We ran r2SCAN+rVV10 on Au(111) deposited on sinoite-structured Si2N2O(010) and found that its spacing is 2.08 Å.
We ran DFT (r2SCAN) on O as an interstitial at the interface of Ge on Si(111) (1.95×10¹⁴ per cm²) and found that its energy relative to the main interface site (as an interstitial, in the interior of Si) is 0.01 eV, its energy relative to the main interface site (as an interstitial, in the interface) is 0.00 eV and its energy relative to the main interface site (as an interstitial, in the interior of Ge) is 1.39 eV.
When a SrZr0.5Sn0.5O3/SrZr0.75Sn0.25O3 heterostructure, pseudomorphic on SrZr0.5Sn0.5O3(001) is calculated with a dielectric-dependent hybrid + SOC, the hole barrier from the first layer into the second is -0.096 eV, the computed first layer's gap is 6.703 eV and the computed second layer's gap is 6.281 eV.
When Tl(0001) on GaPO4(01−12) (berlinite structure) is calculated with r2SCAN+rVV10, the spacing is 1.37 Å.
We ran r2SCAN+rVV10 on an I4/mmm TiAl3(112)/Fm-3m Cu(110) stack and found that its work of separation is 3.30 J/m², its shortest distance across is 2.36 Å and its contact potential is -0.31 eV.
When a Pm-3m YAg(110)/P4_2/mnm GeO2(110) stack is calculated with r2SCAN+rVV10 (remark: this method failed a lab check: work of separation), the work of separation is 2.64 J/m².
When the Ti3Pd5/GaN(10-10) interface is calculated with DFT (r2SCAN), the interface energy is 0.58 J/m².
We ran r2SCAN+rVV10 with HSE06 band edges on Pbca PdS2(001) grown on P4/nmm CaHCl(001) and found that its valence offset (film less substrate) is 1.92 eV and its conduction offset (film less substrate) is -2.10 eV.
We ran r2SCAN+rVV10 on a Pa-3 SrN2O6(100)/R-3 MgTiO3(10-14) stack and found that its work of separation is 0.67 J/m², its shortest distance across is 2.09 Å and its interface dipole is 0.38 eV.
When P-31m CdAs2O6(10-10) grown on Fm-3m SrF2(111) is calculated with r2SCAN+rVV10 with HSE06 band edges, the valence offset (film less substrate) is 0.28 eV and the conduction offset (film less substrate) is -4.57 eV.
We ran r2SCAN+rVV10 with HSE06 band edges on a P6_3/mcm Zr5Al3C(10-10) contact on F-43m AlAs(110) (remark: this method failed a lab check: a barrier's change between two metals on one substrate) and found that its electron barrier is 0.55 eV and its hole barrier is 1.43 eV.
We ran r2SCAN+rVV10 with HSE06 band edges on a Fm-3m Yb(110) contact on Pm-3m Sr3BiN(110) (remark: this method failed a lab check: a barrier's change between two metals on one substrate) and found that its electron barrier is 0.67 eV.
When R-3c AlF3(01-12) grown on P-6m2 InSe(0001) is calculated with r2SCAN+rVV10 with HSE06 band edges, the valence offset (film less substrate) is -7.78 eV and the conduction offset (film less substrate) is 1.86 eV.
We ran r2SCAN with HSE06 band edges on the TaPt3/GaN(000-1) interface (remark: this method failed its lab check) and found that its electron barrier is 1.03 eV and its hole barrier is 2.12 eV.
We ran r2SCAN+rVV10 on the 2D heterostructure MoSTe/WTeSe and found that its binding energy is 17.87 meV/Å², its spacing is 3.725 Å and its interface dipole is -0.091 eV.
When the Ag/a-HfO2 interface is calculated with r2SCAN with HSE06 band edges (remark: a learned potential made the glass; doubtful), the hole barrier is 3.869 eV.
When the Ir2P/ZnO(10-10) interface is calculated with DFT (r2SCAN), the interface energy is 1.12 J/m².
When a Pm-3n Mo3Si(111) contact on P-3m1 SrZn2P2(0001) is calculated with r2SCAN+rVV10 with HSE06 band edges (remark: this method failed a lab check: a barrier's change between two metals on one substrate), the electron barrier is 0.64 eV and the hole barrier is 0.80 eV.
We ran r2SCAN+rVV10 on a F-43m GaSb(110)/P2/c ScTaO4(110) stack and found that its work of separation is 0.42 J/m², its shortest distance across is 1.89 Å and its interface dipole is 0.65 eV.
When Ga in place of Ge at the interface of GeO2 on Ge(111) (1.79×10¹⁴ per cm²) is calculated with hybrid DFT (HSE06) (remark: an idealized interface; this method failed its lab check), the segregation energy (from the interior of Ge) is -0.22 eV.
When a Fm-3m CaF2(110)/Im-3m Ta(110) stack is calculated with r2SCAN+rVV10 (remark: this method missed its lab check), the static permittivity of the film along the normal is 6.98.
When the Ir2P/Ge(111) interface is calculated with r2SCAN with HSE06 band edges (remark: this method failed its lab check), the electron barrier is 0.54 eV and the hole barrier is 0.11 eV.
We ran r2SCAN+rVV10 on an I4/mmm WSi2(101)/P4_2/mnm TaO2(100) stack and found that its work of separation is 1.44 J/m², its shortest distance across is 1.69 Å and its contact potential is 0.72 eV.
When Se-doped TiSi(001)/Si(111) interface (Se on Si site) (2D concentration of 0.49×10¹⁴ atoms per cm²) is calculated with DFT (r2SCAN) (remark: the contact is strongly strained; an idealized interface; this method failed its lab check), the segregation energy (from the interior of Si) is -2.08 eV and the segregation energy (from the interior of TiSi) is -1.09 eV.
When an I4/mcm Co2B(101)/P6_3/mmc BN(0001) stack is calculated with r2SCAN+rVV10, the shortest distance across is 2.53 Å and the interface dipole is 1.05 eV.
When R-3m Pt3Te4(0001) on R-3m MgCN2(01-12) is calculated with r2SCAN+rVV10 (remark: this method failed a lab check: work of separation), the work of separation is 0.31 J/m².
We ran HSE06 + SOC on a GaAs/SiGe (Ge fraction 0.875) heterostructure, pseudomorphic on Ge(110) (remark: this method failed a lab check: barrier for electrons) and found that its electron barrier from the first layer into the second is -0.038 eV.
When NiAl(110) deposited on Ta-terminated TaN(10−11) (tungsten carbide type) is calculated with r2SCAN+rVV10, the work of separation is 3.53 J/m², the work of adhesion (at most twice the metal's surface energy) is 3.53 J/m², the contact angle is 40 degrees and the spacing is 2.31 Å.
We ran r2SCAN+rVV10 on a P-3m1 BaMg2Bi2(0001)/R-3c Al2O3(0001) stack and found that its work of separation is 2.11 J/m², its shortest distance across is 2.23 Å and its interface dipole is 0.74 eV.
We ran r2SCAN+rVV10 on a C2/m Al2O3(100)/P6_3/mmc Ru(10-10) stack (remark: this method missed its lab check) and found that its static permittivity of the film's bulk crystal along the normal is 8.03 and its electronic permittivity of the film's bulk crystal along the normal is 3.01.
When a P-3m1 Sc2C(01-11)/I-42m Cu2HgGeS4(110) stack is calculated with r2SCAN+rVV10 (remark: this method failed a lab check: work of separation), the work of separation is 2.56 J/m².
When the Pt(111)/monolayer ZrS3 contact is calculated with r2SCAN+rVV10 with HSE06 band edges (remark: this method failed a lab check: a barrier's change between two contacts, against spectra), the electron barrier is 0.219 eV and the hole barrier is 1.805 eV.